{"compound": "VSiO3", "space_group": "C2/c", "method": "r²SCAN+U", "average phonon frequency of the V atoms [cm⁻¹]": 255, "average phonon frequency of the Si atoms [cm⁻¹]": 583, "average phonon frequency of the O atoms [cm⁻¹]": 524}
{"compound": "Na₂Ag₃Cl₈", "space_group": "C2/m", "method": "r²SCAN+rVV10", "mean phonon frequency [cm⁻¹]": 136, "T_D derived from the average phonon frequency [K]": 261, "maximum phonon gap width Δω_max [cm⁻¹]": 11, "zero-point energy (ZPE) [meV atom⁻¹]": 25.3, "c_v at 298 K [J g⁻¹ K⁻¹]": 0.475}
{"compound": "beta-lithium vanadyl phosphate", "method": "r²SCAN+U", "average phonon frequency of the Li atoms [cm⁻¹]": 323, "average phonon frequency of the V atoms [cm⁻¹]": 351, "average phonon frequency of the P atoms [cm⁻¹]": 645, "average phonon frequency of the O atoms [cm⁻¹]": 504}
{"compound": "BaCdPF", "space_group": "P4/nmm", "method": "DFT (r2SCAN)", "average phonon frequency of the Ba atoms [cm⁻¹]": 95, "average phonon frequency of the Cd atoms [cm⁻¹]": 98, "average phonon frequency of the P atoms [cm⁻¹]": 219, "average phonon frequency of the F atoms [cm⁻¹]": 223}
{"compound": "Zr₂Pt₂GaSb", "space_group": "I4̄2d", "method": "DFT (r2SCAN)", "average phonon frequency of the Zr atoms [cm⁻¹]": 187, "average phonon frequency of the Pt atoms [cm⁻¹]": 118, "average phonon frequency of the Ga atoms [cm⁻¹]": 159, "average phonon frequency of the Sb atoms [cm⁻¹]": 150}
{"compound": "NaSrP₃O₉", "space_group": "P1̄", "method": "DFT (r2SCAN)", "average phonon frequency of the Na atoms [cm⁻¹]": 190, "average phonon frequency of the Sr atoms [cm⁻¹]": 138, "average phonon frequency of the P atoms [cm⁻¹]": 639, "average phonon frequency of the O atoms [cm⁻¹]": 521}
{"compound": "Y₃AlTiS₇", "space_group": "P6₃", "method": "DFT (r2SCAN)", "average phonon frequency of the Y atoms [cm⁻¹]": 130, "average phonon frequency of the Al atoms [cm⁻¹]": 339, "average phonon frequency of the Ti atoms [cm⁻¹]": 218, "average phonon frequency of the S atoms [cm⁻¹]": 243}
{"compound": "lautite (CuAsS)", "method": "DFT (r2SCAN)", "mean phonon frequency [cm⁻¹]": 190, "T_D derived from the average phonon frequency [K]": 364, "maximum phonon gap width Δω_max [cm⁻¹]": 28, "zero-point energy (ZPE) [meV atom⁻¹]": 35.3, "c_v at 298 K [J g⁻¹ K⁻¹]": 0.403}
{"compound": "MgCr₂F₁₂", "space_group": "P1̄", "method": "r²SCAN+U+rVV10", "average phonon frequency of the Mg atoms [cm⁻¹]": 327, "average phonon frequency of the Cr atoms [cm⁻¹]": 400, "average phonon frequency of the F atoms [cm⁻¹]": 329}
{"compound": "FeNbF₆", "space_group": "P1̄", "method": "r²SCAN+U", "average phonon frequency of the Fe atoms [cm⁻¹]": 210, "average phonon frequency of the Nb atoms [cm⁻¹]": 250, "average phonon frequency of the F atoms [cm⁻¹]": 272}
{"compound": "pyrochlore Mn₂Sc₂O₇", "method": "r²SCAN+U", "average phonon frequency of the Mn atoms [cm⁻¹]": 352, "average phonon frequency of the Sc atoms [cm⁻¹]": 212, "average phonon frequency of the O atoms [cm⁻¹]": 469}
{"compound": "chalcopyrite cadmium germanium phosphide", "method": "DFT (r2SCAN)", "average phonon frequency of the Cd atoms [cm⁻¹]": 100, "average phonon frequency of the Ge atoms [cm⁻¹]": 192, "average phonon frequency of the P atoms [cm⁻¹]": 297}
{"compound": "ordered MgSe₀.₅S₀.₅", "space_group": "R3̄m", "method": "DFT (r2SCAN)", "average phonon frequency of the Mg atoms [cm⁻¹]": 212, "average phonon frequency of the Se atoms [cm⁻¹]": 141, "average phonon frequency of the S atoms [cm⁻¹]": 216}
{"compound": "ThHTeI", "space_group": "R3m", "method": "r²SCAN+rVV10", "average phonon frequency of the Th atoms [cm⁻¹]": 106, "average phonon frequency of the H atoms [cm⁻¹]": 881, "average phonon frequency of the Te atoms [cm⁻¹]": 109, "average phonon frequency of the I atoms [cm⁻¹]": 90}
{"compound": "BiScF₆", "space_group": "R3̄", "method": "DFT (r2SCAN)", "average phonon frequency of the Bi atoms [cm⁻¹]": 103, "average phonon frequency of the Sc atoms [cm⁻¹]": 308, "average phonon frequency of the F atoms [cm⁻¹]": 234}
{"compound": "Ca3BiO3Cl3", "space_group": "Pnma", "method": "DFT (r2SCAN)", "average phonon frequency of the Ca atoms [cm⁻¹]": 194, "average phonon frequency of the Bi atoms [cm⁻¹]": 113, "average phonon frequency of the O atoms [cm⁻¹]": 401, "average phonon frequency of the Cl atoms [cm⁻¹]": 141}
{"compound": "CmTeCl", "space_group": "P4/nmm", "method": "r²SCAN+rVV10", "mean phonon frequency [cm⁻¹]": 124, "T_D derived from the average phonon frequency [K]": 238, "maximum phonon gap width Δω_max [cm⁻¹]": 0, "zero-point energy (ZPE) [meV atom⁻¹]": 23.0, "c_v at 298 K [J g⁻¹ K⁻¹]": 0.176}
{"compound": "olivine-type NaTbGeO₄", "method": "DFT (r2SCAN)", "average phonon frequency of the Na atoms [cm⁻¹]": 199, "average phonon frequency of the Tb atoms [cm⁻¹]": 139, "average phonon frequency of the Ge atoms [cm⁻¹]": 299, "average phonon frequency of the O atoms [cm⁻¹]": 440}
{"compound": "Sr₂ZnP₂", "space_group": "Ibam", "method": "r²SCAN+rVV10", "average phonon frequency of the Sr atoms [cm⁻¹]": 113, "average phonon frequency of the Zn atoms [cm⁻¹]": 149, "average phonon frequency of the P atoms [cm⁻¹]": 222}
{"compound": "PtSn₃S₈", "space_group": "R3̄m", "method": "r²SCAN+rVV10", "average phonon frequency of the Pt atoms [cm⁻¹]": 152, "average phonon frequency of the Sn atoms [cm⁻¹]": 143, "average phonon frequency of the S atoms [cm⁻¹]": 264}
{"compound": "spinel CuFeCr₄S₈", "method": "DFT (r2SCAN)", "mean phonon frequency [cm⁻¹]": 245, "T_D derived from the average phonon frequency [K]": 470, "maximum phonon gap width Δω_max [cm⁻¹]": 0, "zero-point energy (ZPE) [meV atom⁻¹]": 45.6, "c_v at 298 K [J g⁻¹ K⁻¹]": 0.527}
{"compound": "Rb₂Te₅", "space_group": "C2/m", "method": "r²SCAN+rVV10", "average phonon frequency of the Rb atoms [cm⁻¹]": 67, "average phonon frequency of the Te atoms [cm⁻¹]": 84}
{"compound": "hexagonal zinc indium sulfide", "space_group": "P3̄m1", "method": "r²SCAN+rVV10", "average phonon frequency of the Zn atoms [cm⁻¹]": 140, "average phonon frequency of the In atoms [cm⁻¹]": 119, "average phonon frequency of the S atoms [cm⁻¹]": 243}
{"compound": "Sr₄Mn₃O₈Cl₂", "space_group": "I4/mmm", "method": "r²SCAN+U+rVV10", "average phonon frequency of the Sr atoms [cm⁻¹]": 142, "average phonon frequency of the Mn atoms [cm⁻¹]": 301, "average phonon frequency of the O atoms [cm⁻¹]": 390, "average phonon frequency of the Cl atoms [cm⁻¹]": 176}